Q: What does HSE06 give for Cr₅Te₈ (space group P3̄m1, no. 164)?
A: The calculated band gap is 0.00 eV.

Q: What does PBEsol give for Cu3Au-type Rh₃Hf (-2.4% biaxial strain parallel to (001))?
A: The lowest optical phonon at the zone centre (negative if imaginary) is 133.7 cm⁻¹.

Q: What does PBEsol give for GaPb₂ (space group I4/mmm, no. 139) (remark: without LO-TO splitting)?
A: The highest zone-center phonon is 113 cm⁻¹.

Q: What does PBE give for tetragonal lead titanate (space group P4mm, no. 99)?
A: The hole mass (harmonic mean over directions) is 0.596 m_e.

Task: estimate the PBEsol result for SnTiPb₂O₆ (space group Pmm2, no. 25).
Answer: formation energy -1.90 eV per atom

Task: estimate the PBEsol result for SrZnAsF (space group P4/nmm) (on the lattice of SrZnPF) (remark: doubtful).
Answer: hole mass (harmonic mean over directions) 0.340 m_e

Task: estimate the SevenNet-l3i5 (machine-learned potential) result for Pb2Sn2S3Se (space group Cm).
Answer: lowest optical phonon at the zone centre (negative if imaginary) 20.60 cm⁻¹

Task: estimate the PET-MAD-S 1.6 (machine-learned potential) result for WTiTe₈ (space group P422, no. 89) (remark: without LO-TO splitting).
Answer: highest zone-center phonon 236 cm⁻¹